First-principles data

[PET-OMat-S (machine-learned potential)] Ni3CuIn2 (space group P-6m2): c11 = 143.5 GPa, c12 = 201.9 GPa, c13 = 53.05 GPa, c33 = 252.4 GPa, c44 = 14.91 GPa
[GFN1-xTB (tight binding)] ordered Bi₂Se₀.₇₅S₀.₂₅ (space group P3m1, trigonal) (remark: doubtful: it relaxed to a cell whose proportions differ from the given one's by over 8%): c11 = 89.19 GPa, c12 = 98.13 GPa, c13 = 82.43 GPa, c33 = 100.1 GPa, c44 = -80.99 GPa
[MACE-MPA-0 (machine-learned potential)] TiMg (space group Pm-3m): c11 = 64.01 GPa, c12 = 68.03 GPa, c44 = 66.21 GPa
[PET-OMat-S (machine-learned potential)] MgAg₂La (space group Fm3̄m, cubic): c11 = 71.80 GPa, c12 = 48.03 GPa, c44 = -0.15 GPa
[PET-OMat-S (machine-learned potential)] CdRuP₂ (space group R3m, rhombohedral): c11 = 99.03 GPa, c12 = 105.6 GPa, c13 = 59.33 GPa, c33 = 97.33 GPa, c44 = -13.09 GPa
[PBE+D3(BJ)] AgYF2I2 (space group R3m) (remark: doubtful: the cell is unstable against strain in DFT): c11 = 13.59 GPa, c12 = 37.99 GPa, c13 = 8.02 GPa, c33 = 22.22 GPa, c44 = -3.50 GPa
[MACE-MPA-0 (machine-learned potential)] LiScIr4O8 (space group F-43m): c11 = 110.0 GPa, c12 = 119.5 GPa, c44 = 0.43 GPa
[PET-OMat-S (machine-learned potential)] δ-zirconium dihydride (space group Fm3̄m, cubic) (remark: doubtful: the cell is unstable against strain in DFT): c11 = 102.9 GPa, c12 = 137.2 GPa, c44 = 20.31 GPa
[MACE-MPA-0 (machine-learned potential)] Ag2ZrWS6 (space group R3): c11 = 85.20 GPa, c12 = 51.96 GPa, c13 = 40.28 GPa, c33 = 96.59 GPa, c44 = 3.13 GPa
[MACE-MPA-0 (machine-learned potential)] EuPdCdIn (space group F4̄3m, cubic): c11 = 54.70 GPa, c12 = 47.27 GPa, c44 = -8.46 GPa
[MACE-MPA-0+D3(BJ) (machine-learned potential)] SnSb₂O₆ (space group R3, rhombohedral): c11 = 61.35 GPa, c12 = 61.02 GPa, c13 = 2.01 GPa, c33 = 124.6 GPa, c44 = 22.46 GPa
[PET-OMAD-S (machine-learned potential)] Al6NP3Sb2 (space group P3m1): c11 = 64.38 GPa, c12 = 97.85 GPa, c13 = 49.19 GPa, c33 = 156.5 GPa, c44 = 23.21 GPa
[DFT (PBE)] tantalum tetraiodide (space group P4/mcc, tetragonal): c11 = 2.10 GPa, c12 = 0.00 GPa, c13 = 0.15 GPa, c33 = 67.02 GPa, c44 = -0.29 GPa
[DFT (PBEsol)] CaFeO2 (space group P4/mmm), on the lattice of CaCuO2 (remark: doubtful): c11 = 285.4 GPa
[SevenNet-l3i5 (machine-learned potential)] Ni2ReSn (space group Fm-3m), on the lattice of Ni2MnSn: c11 = 235.3 GPa, c12 = 235.2 GPa, c44 = 76.10 GPa
[PET-OMat-S+D3(BJ) (machine-learned potential)] LaAlSe3 (space group I-4m2) (remark: doubtful: the cell is unstable against strain in DFT): c11 = 110.0 GPa, c12 = 46.04 GPa, c13 = 25.73 GPa, c33 = 112.8 GPa, c44 = -0.42 GPa
[DFT (PBE)] tungsten trioxide (space group P4̄2₁m, tetragonal) (remark: doubtful: the cell is unstable against strain in DFT): c11 = 170.7 GPa, c12 = 189.9 GPa, c13 = 122.7 GPa, c33 = 177.1 GPa, c44 = 58.00 GPa
[MACE-MPA-0 (machine-learned potential)] KTiPCl (space group R3m, rhombohedral): c11 = 19.03 GPa, c12 = 73.78 GPa, c13 = 29.18 GPa, c33 = 75.39 GPa, c44 = 7.44 GPa
[MACE-MPA-0 (machine-learned potential)] Zn₂SbBr (space group R3̄m, rhombohedral): c11 = 43.45 GPa, c12 = 43.45 GPa, c13 = 29.35 GPa, c33 = 61.71 GPa, c44 = 0.44 GPa
[CHGNet 0.3.0 (machine-learned potential)] Ru₃VO₆ (space group R3, rhombohedral): c11 = 195.2 GPa, c12 = 210.2 GPa, c13 = 202.1 GPa, c33 = 328.6 GPa, c44 = 63.43 GPa
[AM05] CaPt2Cd (space group Fm-3m) (remark: doubtful: the cell is unstable against strain in DFT): c11 = 71.95 GPa, c12 = 132.5 GPa, c44 = 63.13 GPa
[DFT (PBEsol)] LaScO3 (space group P3m1) (remark: doubtful: the cell is unstable against strain in DFT): c11 = 201.9 GPa, c12 = 157.3 GPa, c13 = 83.57 GPa, c33 = 142.3 GPa, c44 = 66.85 GPa
[PET-OMAD-S (machine-learned potential)] V₆AsN₂ (space group P312, trigonal): c11 = 213.3 GPa, c12 = 205.8 GPa, c13 = 180.7 GPa, c33 = 309.4 GPa, c44 = 119.7 GPa
[SevenNet-l3i5 (machine-learned potential)] MgTiN₂ (space group P6₃/mmc, hexagonal): c11 = 336.1 GPa, c12 = 198.8 GPa, c13 = 21.15 GPa, c33 = 444.8 GPa, c44 = -12.13 GPa
[MACE-MPA-0 (machine-learned potential)] AlGa₂N₃ (space group P3̄m1, trigonal), with the lattice vectors of AlSc₂N₃: c11 = 268.4 GPa, c12 = 61.57 GPa, c13 = 8.53 GPa, c33 = 327.7 GPa, c44 = -140.7 GPa
[MACE-MPA-0 (machine-learned potential)] body-centered cubic nickel (remark: doubtful: the cell is unstable against strain in DFT): c11 = 181.5 GPa, c12 = 219.6 GPa, c44 = 159.0 GPa
[DFT (LDA)] K₅AgS₃ (space group P6̄2m, hexagonal) (remark: doubtful: the cell is unstable against strain in DFT): c11 = 38.81 GPa, c12 = 38.00 GPa, c13 = 0.92 GPa, c33 = 29.52 GPa, c44 = -35.19 GPa
[PET-OMat-S (machine-learned potential)] LiPt₃B (space group P6/mmm, hexagonal): c11 = 258.9 GPa, c12 = 123.0 GPa, c13 = 80.84 GPa, c33 = 394.2 GPa, c44 = -17.11 GPa
[DFT (PBE)] lithium oxide (space group Pn3̄m, cubic) (remark: doubtful: the cell is unstable against strain in DFT): c11 = 47.71 GPa, c12 = 54.33 GPa, c44 = 32.97 GPa
[PET-OMat-S (machine-learned potential)] MoFeNi (space group P3m1, trigonal): c11 = 214.4 GPa, c12 = 223.9 GPa, c13 = 72.09 GPa, c33 = 333.2 GPa, c44 = 19.96 GPa
[r2SCAN+rVV10] mercuric sulfate (space group F4̄3m, cubic) (remark: doubtful: the cell is unstable against strain in DFT): c11 = 55.83 GPa, c12 = 59.71 GPa, c44 = -8.69 GPa
[MACE-MPA-0 (machine-learned potential)] Al2InGaO6 (space group P-6m2): c11 = 245.7 GPa, c12 = 256.0 GPa, c13 = 81.00 GPa, c33 = 260.8 GPa, c44 = 79.22 GPa